First-principles data

compound & space group & functional & result \\
\hline
tetragonal Y2Pd4AlSn3 & #115 & DFT (r2SCAN) & small-sphere absorption in water over the 400–700 nm range 25 μm²/μm³; small-sphere absorption in water over the 700–1350 nm range 7.2 μm²/μm³ \\
rhombohedral Y3Co8Zn & #160 & DFT (r2SCAN) & E_f -0.08 eV atom⁻¹ \\
trigonal FrAgGeF6 & #149 & DFT (r2SCAN) & in-plane (ab) electron effective mass 0.56 mₑ; c-axis electron effective mass 0.67 mₑ \\
orthorhombic AgBiSeF2 & #63 & r²SCAN + SOC & r2SCAN band gap with spin-orbit coupling 1.90 eV \\
TiRh5 & Cmmm & DFT (r2SCAN) & ε1 at 633 nm -16; imaginary part of the dielectric function at 633 nm 41 \\
cubic ScZrCo4 & #216 & DFT (r2SCAN) & μ_Sc -0.37 μ_B; μ_Zr -0.43 μ_B; μ_Co 1.38 μ_B \\
tetragonal Ti4CrPd3 & #123 & DFT (r2SCAN) & width of the hyperbolic region 0.00 eV; average interband ε₂ between 800 and 2500 nm 50 \\
rhombohedral Sr2NiRuZn6 & #166 & DFT (r2SCAN) & principal EFG component Vzz at the Zn site -10.7 ×10²¹ V/m²; zinc electric field gradient (EFG) asymmetry parameter 0.12; modulus of the zinc nuclear quadrupole coupling e²Qq/h 31.5 MHz; highest zero-field quadrupole resonance frequency of the Zn nuclei 9.43 MHz \\
tetragonal Ti2Pd2GaBi & #122 & r²SCAN shifted to the HSE06 gap & long-wavelength index of refraction 4.78; high-frequency relative permittivity 22.9; index of refraction at 589 nm 4.85; Δn(λ → ∞) 0.021; birefringence (λ = 589 nm) 0.465; lowest photon energy with direct absorption coefficient α_dir ≥ 1 μm⁻¹ 1.09 eV \\
rhombohedral Sc4Ni2PdAg & #166 & DFT (r2SCAN) & scandium 3d occupation number per atom 1.9; EF-referenced center of mass of the occupied Sc 3d partial DOS -2.10 eV; nickel 3d occupation number per atom 8.9; EF-referenced center of mass of the occupied Ni 3d partial DOS -1.91 eV; palladium 4d occupation number per atom 9.3; EF-referenced center of mass of the occupied Pd 4d partial DOS -3.97 eV \\
tetragonal Ra2MgF6 & #139 & DFT (r2SCAN) & mean atomic volume 15.8 A^3/atom \\
orthorhombic HfPtAu2 & #59 & DFT (r2SCAN) & mean atoms-in-molecules (AIM) charge on Hf 1.98 e; mean atoms-in-molecules (AIM) charge on Pt -0.90 e; mean atoms-in-molecules (AIM) charge on Au -0.54 e \\